Simulation summary

Task: estimate the DFT (PBEsol) result for Hg3S2Se (space group P-3m1, #164).
Answer: cell volume per atom 21.2 Å3/atom

Task: estimate the WC result for CdSnP2 (space group P3m1, #156).
Answer: average DOS within approximately ±0.2 eV of the Fermi level 0.164 states/eV per atom and Fermi velocity averaged over the Fermi surface 2.965 10⁵ m/s

Task: estimate the DFT (PBEsol) result for ZrSi3CGe3 (space group Pmm2, #25).
Answer: cell volume per atom 19.5 Å3/atom

Q: What does DFT (PBE) give for Ti3Ge2Si (space group P63/mmc, #194)?
A: The cell volume per atom is 17.3 Å3/atom.

Task: estimate the DFT-LDA result for an ultrathin sheet of BiSbI6.
Answer: directionally averaged hole effective mass (harmonic mean) 2.508 m_e

Task: estimate the DFT (PBE) result for an ultrathin sheet of MgCuCl4.
Answer: net spin moment 0.17 μ_B/atom

Q: What does DFT (PBE) give for Ba3SiSe (space group Pm-3m, #221)?
A: The bulk elastic modulus is 22 GPa.

Q: What does DFT (PBE) give for GaAlP2 (space group R3m, #160) (+1% (11-20) biaxial strain) (remark: doubtful)?
A: The effective mass of electrons is 0.39 m_e.

Q: What does DFT-LDA give for Al4ZrC4 (space group P-3m1, #164) (+2% uniaxial deformation along [1-100])?
A: The theoretical bandgap energy is 0.00 eV.

Task: estimate the DFT (r2SCAN) result for Pb2ZrTiO6 (space group Pmm2, #25).
Answer: maximum first-shell bond length around zirconium 2.332 Å

Q: What does DFT (PBEsol) give for SrAl4 (space group I4/mmm, #139) (-0.8% (100) biaxial strain)?
A: The lowest zone-center optical phonon frequency (negative if imaginary) is 57.17 1/cm.

Q: What does PET-OMAD-S (machine-learned potential) give for La2AgZnSb4 (space group P-4m2, #115)?
A: The modulus of rigidity (Hill average) is 26.67 GPa, the Young's modulus E in the Hill approximation is 70.13 GPa, the elastic modulus C11 is 101.9 GPa, the elastic modulus C12 is 53.06 GPa, the elastic modulus C13 is 47.20 GPa and the elastic modulus C33 is 76.70 GPa.